Q: What does r2SCAN give for Sc₄ZrN₄ (space group Cm)?
A: The ρ is 4.66 g/cc, the E_compound − E_competing phases is 39 meV per atom, the cohesive energy Ec is 6.45 eV per atom and the electronic density of states at the Fermi level N(EF) is 0.33 per eV per atom.

Q: What does r2SCAN give for BaCa2MgSi2O8 (space group P-3)?
A: The calculated E_gap is 6.0 eV.

Q: What does Boltzmann equation in r2SCAN give for hexagonal lanthanum oxysulphide?
A: The relative coherence contribution to the lattice thermal conductivity at 300 K (BTE, r2SCAN) is 1.21 %, the κph anisotropy ratio (max/min, 300 K, r2SCAN-BTE) is 1.36, the lowest directional κL at 300 K (r2SCAN) is 8.60 W/m·K, the ⟨Γ/ω⟩ (phonon BTE, r2SCAN, 300 K) is 1.70 % and the κl,avg (300 K, phonon BTE, r2SCAN) is 10.66 W/m·K.
In the lab, it shows a thermal conductivity of 0.05 W/(cm K) (hexagonal, single crystal).

Q: What does r2SCAN+rVV10 give for AgZn3GaS5 (space group P1)?
A: The G is 29 GPa and the E-modulus is 77 GPa.

Q: What does r2SCAN+rVV10 give for AgIn5Te8 (space group P-42m)?
A: The total magnetic moment per atom is 0.0 μB per atom.

Q: What does r2SCAN give for SrCa3O4 (space group Cmmm)?
A: The enthalpy of formation is -3.1 eV per atom.

Q: What does r2SCAN+rVV10, for the best-conducting or the mean polarisation give for MnNi6As (space group P4/mmm) (remark: above a zero of ε1 at 0.72 eV that is too damped to count)?
A: The ħω_p of the lowest plasmon (most conductive polarisation or polarisation average) is 17.16 eV.

Q: What does HSE06 give for Bi3(TeO6)(BO3) (space group P63)?
A: The calculated minimum direct band gap is 4.24 eV, the ρ is 7.59 g/cc and the E_compound − E_competing phases is -45 meV per atom.